Simulation summary

- OH-terminated a-InGaZnO₄, reconstructed, then dosed with HCl at 5.2 nm⁻², recoil ejection of H2O from the surface, H₂O with no covalent bonds to the surface and its O 1.08 Å below the highest atom, kicked as a whole along the outward normal with 1.122 eV, 1.16 nm² cell, 0 K, single trajectory: r2SCAN molecular dynamics (remark: may be off, as the trajectory didn't conserve energy well; a learned potential made the glass) maximum displacement magnitude among slab atoms when the H₂O has just cleared the surface 1.36 Å